[PBEsol ΔSCF on r2SCAN+rVV10 geometries] clean Ir(111) surface, surface Ir atom (bonded to 9 Ir, and to I of the adsorbate; 0.1 Å above the adsorbate-free surface's top heavy atom) beside intact adsorbed HI, adsorbed at a surface density of 0.98 × 10¹⁴ per cm² (remark: its lab check passed, but had no case like this; at best metastable, as a reacted form is lower): core-level Ir 4f7/2 binding energy (from the Fermi level, calibrated to one measured line) = 60.58 eV, core-level Ir 4f7/2 binding-energy shift (relative to the substrate's own line) = -0.23 eV